* RbLi(NH2)2 [#62], holes: HSE06 with spin–orbit coupling thermoelectric power (TEP) at 600 K with doping of 1e+18 per cubic centimetre 743 μV K⁻¹, thermoelectric power (TEP) at 600 K with doping of 1e+19 per cubic centimetre 544 μV K⁻¹, thermoelectric power (TEP) at 600 K with doping of 1e+20 per cubic centimetre 346 μV K⁻¹, thermoelectric power (TEP) at 600 K with doping of 1e+21 per cubic centimetre 153 μV K⁻¹
* Cu2InGaTe4 [#82]: r2SCAN with spin–orbit coupling (remark: The undoped crystal's own electrons and holes change the coefficient by 10 μV/K or more up to 10¹⁸ per cm³ at 600 K and up to 10¹⁹ at 900 K, and the second set's often at heavier doping and lower temperature too. Those values, of which some even have their sign reversed, hang on the gap, and on giving electrons and holes the same relaxation time. r2SCAN usually makes a gap too narrow. HSE06 gives these bands a gap of 1.00 eV) thermopower of the undoped material at 300 K assuming DOS-proportional scattering -778 μV K⁻¹, thermopower of the undoped material at 600 K assuming DOS-proportional scattering -386 μV K⁻¹, thermopower of the undoped material at 900 K assuming DOS-proportional scattering -261 μV K⁻¹
* RbCaAs [P4/nmm], at 600 K: r2SCAN+rVV10 lattice thermal conductivity 0.87 W/m-K, lattice thermal conductivity without isotope scattering 0.88 W/m-K, κ_L at 100 nm grain size 0.77 W/m-K, lattice heat diffusivity 0.73 mm²/s, C_V/V 1.19 MJ/(m³ K), C_v-weighted anharmonic phonon linewidth as % of frequency 6.9
* SrTi(PO4)2 [#15], at 600 K: r²SCAN phonon thermal conductivity in the a direction inside one 100 nm grain 1.2 W/m-K, b-axis lattice thermal conductivity of a single 100 nm grain 2.0 W/m-K, phonon thermal conductivity in the c direction inside one 100 nm grain 1.6 W/m-K